Computed values

Within r²SCAN+rVV10, melt-quenched amorphous Te43Ge40In17 (remark: a learned potential made the glass) is found to have a density of 5.750 g/cm³, a Young's modulus of 36.696 GPa, a mean coordination of 3.380, a mean bond length of 2.752 Å and a formation energy of -0.035 eV/atom.
a-Zr57Ir26Ta17 was studied in r2SCAN (remark: a learned potential made the glass; this method failed its lab check), where its total thermal conductivity (100 K) equals 1.90 W/(m K), its total thermal conductivity (150 K) equals 2.69 W/(m K), its total thermal conductivity (200 K) equals 3.47 W/(m K), its total thermal conductivity (250 K) equals 4.24 W/(m K), its total thermal conductivity (400 K) equals 6.56 W/(m K) and its total thermal conductivity (500 K) equals 8.15 W/(m K).
melt-quenched amorphous HfO2–Al2O3–MgO (64.4 mol% HfO2, 13 mol% Al2O3, 22.6 mol% MgO) was studied in r²SCAN+rVV10 (remark: a learned potential made the glass; this method failed its lab check; its conductivities tend to be low), where its Allen-Feldman thermal conductivity at 300 K equals 0.864 W/(m K) and its thermal diffusivity at 300 K equals 0.338 mm²/s.
Within r2SCAN, melt-quenched amorphous La2O3–Al2O3–SiO2 (46.4 mol% La2O3, 32.1 mol% Al2O3, 21.4 mol% SiO2) (remark: a learned potential made the glass) is found to have a formation energy of -3.417 eV/atom.